First-principles data

- β-Si3N4(0001) with surface densities of 6.0 nm⁻² for NH2 and 6.0 nm⁻² for NH, band of the bend of NH bonded to two Si (one mode per cell) at the reacting site before the step N-MoF5* + NH3 → N-MoF4(NH2)* + HF (earlier: MoF6 binds at N-H and loses F as HF; one surface proton had also moved), 1.5 nm² cell: GGA-PBEsol (remark: such values missed their lab check in r2SCAN+rVV10) harmonic vibrational wavenumber ν̃ 1202 cm⁻¹
- Si–N bond cleavage by aqueous OH⁻ in the silicon nitride cluster model Si(NH2)3-NH2, 3 further explicit waters, etchant at 1 mol/L, associative path: ωB97M-V/SMD//B3LYP-D4 (remark: this method missed its lab check; ωB97M-V's Si-N barriers are far below those from measured etch rates) activation free energy at 25 °C (largest rise from the reactants or any earlier minimum) 70.4 kJ/mol, common logarithm of the transition-state theory (TST) rate per bond per second in 1 molar etchant at 25 °C 0.5, log_10 of the per-bond second-order Eyring rate constant (M⁻¹ s⁻¹) at 25 °C in the dilute limit 0.5
- IrF2 adsorbed on Ir(211) already carrying 3.7 N adatoms per square nanometre, 1.09 nm² cell: rev-vdW-DF2 (remark: an adsorbed state may be short-lived) net adsorbate charge (Bader partitioning of the electron density) -0.49 e, ΔWF on adsorption 0.46 eV, maximum harmonic vibrational wavenumber of the adsorbate 582 cm⁻¹
- interstitial C atom at the TiN(111)/C54-TiSi2(001) coincidence interface with Ti termination on the TiN side, one solute atom per 1.38 nm², matched at 7:19 surface cells, rotated by 4.2°, TiN strained by -3.1% and -3.6%, with a the shortest axis and c the longest: r²SCAN (remark: not checked against measurements; an idealized interface, with no sites tried inside the TiN; may not be fully relaxed; the host has moments that may be an artifact; the interface was relaxed in a higher electronic state; the conductor would break within itself first) bulk-to-free-surface segregation energy of an interstitial solute, bulk TiSi2 to TiSi2 fracture surface (negative ⇒ segregation favoured) -2.44 eV
- aminated m-HfO2(001) (3.8 bridging NH2/nm², 3.8 bridging OH/nm²), etch step *Hf + *OH + HF(g) + HF(g) → *Hf-F + HF(g) + H2O(g) (HF turning OH into H2O, with a second HF as the proton's relay), 1.06 nm² cell: r2SCAN+rVV10 (remark: other bonds change too; the surface is metastable, as it has a lower form) ΔE_ZPE for the reaction, from isolated reactants to isolated products 0.00 eV
- amorphous InGaZnO4 of low density (5.53 g/cm³), Ga atom (bonded to 5 O; 3.71 Å from the defect) at an O vacancy (charge +2; the missing O was bonded to 1 Ga and 3 Zn; nearest metals Ga at 2.3 Å, Zn at 2.6 Å, Zn at 3.1 Å, Zn at 3.5 Å and Ga at 3.6 Å): r²SCAN (remark: not checked against measurements; a learned potential made the glass; without the cell's charged background, about 0.2 eV higher per unit of positive charge; with the core hole its sign may differ) initial-state chemical shift of the Ga 1s binding energy from its mean in the defect-free film -0.57 eV, initial-state Ga 1s core-level binding energy shift relative to the same atom in the defect-free structure -0.22 eV
- SiO2(101) (α-cristobalite, single SiOH: 4.9 nm⁻²), surface O atom (bonded to Si, and to Ga of the adsorbate; accepting an H bond from O; 0.4 Å below the adsorbate-free surface's top heavy atom) beside reacted Ga(NMe2)3 (turned into C6H19GaN3 (with H from the slab, on O)), coverage 0.61 per nm²: PBEsol ΔSCF on r2SCAN+rVV10 geometries (remark: its lab check passed, but had no case like this; other products may be lower) O 1s core-level binding energy (CLBE, from the surface's pre-adsorption vacuum level, aligned to one measured peak) 536.91 eV, oxygen 1s core-electron binding energy shift (ΔCEBE) from the same level in the substrate -1.03 eV
- Si2N2O [Cmc21], vacancy of O next to a vacancy of Si, charge -3, spin 1/2, about C1 symmetry, nucleus: Si with 3 N at 1.74 to 1.76 Å, with the most spin: PBEsol on HSE06 geometries (remark: the isotropic part lacks core polarization) A_iso(²⁹Si) -1065 MHz, ²⁹Si anisotropic HFCC A_aniso (A∥ = A_iso + 2A_aniso) -57.2 MHz
- dissociation of SO2H2 into S(O)H2 and O in the gas phase: B2GP-PLYP-D3(BJ)//ωB97X-D3(BJ) (remark: not checked against measurements) BDE(0 K) 4.29 eV
- freestanding (011)-oriented ZrO2 thin film 8 cation layers thick, cut from the ferroelectric orthorhombic Pca2_1 phase, polar axis c, with 1 HCl taken up on each face per 38 Å² cell: PBEsol on r2SCAN+rVV10 geometries (remark: not checked against measurements; it may have no barrier to the lower form; sensitive to the arrangement of H; only metastable) vacuum level difference between the polar faces (positive minus negative) -1.65 eV
- TaSi2 [P6222], Na migration by the interstitial mechanism: PBEsol on r2SCAN geometries (remark: not checked against measurements) migration energy along [001] 0.73 eV, migration energy for three-dimensional diffusion 1.28 eV, E_sol of Na at the highest saddle point (μ_Na = E_bulk) 7.64 eV
- p(2×2) asymmetric-dimer reconstruction of bare Ge(100), etch step (*Ge)2(*GeF)GeF → (*Ge)2GeF2 + *Ge (F moving from its neighbour; once the site has reacted with 1 F2), 1.28 nm² cell: r2SCAN+rVV10 length of the newly formed Ge-F bond in the product 1.74 Å
- organosilicate glass (SiCOH) with two methyl groups to three Si (modelled as Si27C18O45H54), one NH3 molecule, at one cell's bottleneck, centred 2.18 Å from the nearest atom of the undisturbed glass, closest contact H to H 2.12 Å, at the transition state: r2SCAN+rVV10 (remark: the glass is a bond-switching model) 7th highest harmonic frequency of the guest (host atoms fixed) 270 cm⁻¹, 8th highest harmonic frequency of the guest (host atoms fixed) 210 cm⁻¹, 9th highest harmonic frequency of the guest (host atoms fixed) 170 cm⁻¹, 10th highest harmonic frequency of the guest (host atoms fixed) 160 cm⁻¹, 11th highest harmonic frequency of the guest (host atoms fixed) 120 cm⁻¹
- the gas-phase dissociation NiCl2(thf)⁻ → NiCl2⁻ + THF, thf: tetrahydrofuran: ωB97M-V//ωB97X-D3(BJ) (remark: not checked against measurements) dissociation energy at 0 K 0.17 eV
- sodium–yttrium neutral-atom pair in isolation, lowest electronic state found, classical scattering by the repulsive part of the potential, by centre-of-mass energy: scalar-relativistic LDA (remark: not checked against measurements) transport cross section at 100 eV 3.41 Å², transport cross section at 300 eV 1.88 Å², transport cross section at 1000 eV 0.937 Å², transport cross section at 3000 eV 0.427 Å²
- Cu2O(100) with 5.6 bridging OH/nm² (model of native copper oxide), reaction Ru(C6H6)(chd) → C12H13Ru* + H* (by C-H scission, and then H2O leaves to the gas, taking the surface's OH with it; Ru(C6H6)(chd) = (benzene)(1,3-cyclohexadiene)ruthenium), 1.43 nm² cell, gas at 10 Pa: transition-state theory on rev-vdW-DF2//r2SCAN+rVV10 (remark: this method missed its lab check on sticking probabilities; a lower path may exist; an upper limit) log10 of the net rate per site in s⁻¹ at 150 °C, for this reaction in the absence of competing ones -8.8, log10 of the net rate per site in s⁻¹ at 250 °C, for this reaction in the absence of competing ones -7.2, log10 of the net rate per site in s⁻¹ at 350 °C, for this reaction in the absence of competing ones -6.1, log10 of the net rate per site in s⁻¹ at 450 °C, for this reaction in the absence of competing ones -5.3
- bare W(110) versus amorphous Si3N4 with 4.3 NH2 and 4.3 NH per nm², initial uptake of MoOF4 after the inhibitor acetylacetone (enol) (100 Pa; a full layer wherever it stays), precursor at 10 Pa: transition-state theory on r2SCAN+rVV10 (no better than guessing on published processes) (remark: this method missed its lab check on sticking probabilities; first steps on ideal surfaces, not a film's selectivity; one patch of a glass that a learned potential made; the limits are for a further step that takes 1 s or no time; the slab has a lower form; this approach missed its lab check on selectivity; uptake on W(110) may be too high) lower limit of log10 of the uptake-rate ratio W(110)/Si3N4 at 550 °C 3.6, upper limit of the log10 uptake-rate ratio W(110)/Si3N4 at 550 °C 6.4
- non-crystalline RuO2 skin on Ru(0001) carrying 3.8 OH groups per nm² (native oxide of ruthenium, modelled), reaction Hacac → C5H7O2* + H* (by C-H scission; Hacac = acetylacetone (enol)), 1.57 nm² cell, gas at 10 Pa: transition-state theory on rev-vdW-DF2//r2SCAN+rVV10 (remark: this method missed its lab check on sticking probabilities; a structure isn't fully relaxed; its electronic state is in doubt; one patch of a glass that a learned potential made; the path was followed in a higher electronic state; with estimated vibrations) log10 of the rate constant from the adsorbed state in s⁻¹ at 250 °C 5.3
- wurtzite AlN [P63mc], C on Al's site, charge +1, no free-carrier scattering, 1e20 defects/cm³, 300 K, relaxation-time approximation: r2SCAN + T-matrix and Boltzmann transport (remark: this method missed its lab check on dopants that give free carriers; the defect's scattering is probably a little low) frequency below which phonons contribute 50% of κL 4.1 THz, mean free path below which phonons carry 50% of the heat 500 nm
- Al [Fm-3m], Ru-F pair (Ru on Al's site and F off-centre on a vacant Al site), 108-site supercell: PBEsol on rescaled r2SCAN geometries (remark: the same calculation in r2SCAN missed its lab check on indium's pairs in Cu and Ag; takes r2SCAN's k-mesh correction, which is too large for this functional; may include binding to the vacancy beside F; may not be converged with the k-mesh) binding energy Eb in the most energetically favorable arrangement identified (positive values indicate attraction) 0.195 eV
- gaseous ZnH(tBu)⁺, doublet, cation of: (tert-butyl)hydridozinc: ωB97X-D3(BJ) Zn–H distance (center to ligand) 1.522 Å, Zn–C distance (center to ligand) 2.143 Å, C–Zn–H interatomic angle 180 degrees
- outdiffusion of atomic hydrogen at the nickel/silicon-terminated NiSi(111) surface, axes b < a < c, 1.3 H atoms/nm², from its most stable site up to 2.15 Å deep to that on the surface, no tunneling: BEEF-vdW + harmonic transition-state theory on rescaled rev-vdW-DF2 geometries and vibrations (remark: not checked against measurements; a lower route may have been missed; almost no barrier, so only a formal rate) log₁₀ rate constant (s⁻¹) at 200 °C 13.0, log₁₀ rate constant (s⁻¹) at 300 °C 13.1, log₁₀ rate constant (s⁻¹) at 400 °C 13.1
- amorphous phase of In-Ga-Zn-O with 2:1:2 cation stoichiometry, H on metal at an O vacancy holding one H (charge +1): LAK on r2SCAN geometries (remark: such values missed their lab check, which had only other elements; a learned potential made the glass; some sites include a lasting rearrangement of the glass) average absolute value of C_Q(²H) across 12 sites 0.061 MHz, smallest absolute ²H quadrupole coupling constant C_Q among 12 sites 0.039 MHz, largest ²H NMR quadrupolar coupling magnitude C_Q in a set of 12 sites 0.091 MHz, ²H NQCC (C_Q) magnitude scatter (1σ, N = 12 sites) 0.017 MHz
- the transition state of the gas-phase ligand exchange Si(CH3)4 + Zn(C2H5)2 → Si(CH2CH3)(CH3)3 + Zn(C2H5)(CH3), singlet path: ωB97X-D3(BJ) bond-breaking Si···C distance 2.33 Å, Mayer bond order (MBO) of the Si–C bond being broken 0.42, bond-breaking Zn···C distance 2.16 Å, Mayer bond order (MBO) of the Zn–C bond being broken 0.42, d(Si–C) of the forming bond 2.28 Å, Mayer bond index for the forming Si-C bond 0.51
- 4H-silicon carbide [#186], Si self-interstitial (Si_i), 4H polytype, charge +2, atom: Si with 4 C at 1.82 to 2.00 Å and 1 Si at 2.36 Å, bonded to the defect's own Si: HSE06 ΔSCF on r2SCAN geometries (remark: such values missed their lab check; the frozen core may make Si's shifts 10 to 20% too large) silicon 2p core-electron binding energy minus its value at the same site in the defect-free lattice 1.55 eV, Si 2p core-level binding energy shift relative to the average over Si sites in the perfect crystal 1.53 eV
- tetragonal BaTiO3(001) film (space group P4mm) between two short-circuited RuO2-terminated SrRuO3(001) electrodes, 17 cation planes thick, ending in BaO, at -1% biaxial strain, cubic perovskite SrRuO3 strained to fit the film, abrupt single-domain model: HSE06 band edges on the r2SCAN+rVV10 line-up (remark: this method missed its lab check; sensitive to spin; a band edge is near the Fermi level in r2SCAN+rVV10, so carriers may spill into the film) electron injection barrier at the electrode from which the polarization points away 1.58 eV, electron Schottky barrier height with polarization pointing toward the interface 0.59 eV, Schottky barrier for holes ΦBp (P away from the contact) 1.78 eV, EF − EV at the interface that the polarisation points towards 2.76 eV
- O3/Ni(111) adsorption system: detailed balance with unit sticking on r2SCAN+rVV10//rev-vdW-DF2 (remark: the same calculation in rev-vdW-DF2 missed its lab check on binding energies; a stray imaginary mode, so a lower structure may lie near; some starts fell apart, so it may be short-lived) log10(k_des/s⁻¹) at 200 °C -22.0, log10(k_des/s⁻¹) at 300 °C -15.4, log10(k_des/s⁻¹) at 400 °C -10.7
- the reaction COH* → CO* + H* on Si-terminated MnP-type RhSi(011) (axes b < a < c): rev-vdW-DF2 (remark: not checked against measurements) energy of reaction with all species adsorbed separately -1.38 eV
- clean W(110), ordered monolayer of the carboxylic acid C13H10O2 (R-COOH → RCOO* + ½ H2, R = biphenyl-4-yl), 3.54 molecules per nm², 1 per cell: rev-vdW-DF2 (remark: not checked against measurements) substrate work function before coating 5.06 eV
- C solute at the CSL-matched Cu(111)‖Ru(0001) interface, one solute atom per 0.72 nm², matched at 13:12 surface cells, rotated by 16.1°, Ru strained by -2.7% and -2.7%: RPBE (remark: the same calculation in r2SCAN missed its lab check; an idealized interface, with no sites tried inside the Ru; the conductor would break within itself first) solute-induced change in the work of separation per solute atom in the Rice-Wang model, solute on the Cu side after fracture (negative = embrittling) 1.82 eV
- the aqueous conversion of [CoF3(H2O)3] (octahedral, singlet) to [CoF3(H2O)2] (trigonal bipyramidal, quintet), balanced by liquid water: ωB97M-V/SMD//B3LYP-D4 with no outer waters (remark: not checked against measurements) standard ΔG at 25 °C 2.4 kJ/mol
- gas-phase dissociative ionization e⁻ + AlHMeCl → AlMeCl + H⁺ + 2 e⁻: r2SCAN-D4//ωB97X-D3(BJ) (remark: not checked against measurements) thermodynamic threshold (T = 0 K) 17.00 eV